DFT results

## WRuIrCo (No. 47), same cell size and shape as NbRuIrCo
RPBE results
net moment: 0.00 μB/atom

## NiCo₃ (No. 221)
PBEsol results
net moment: 1.39 μB/atom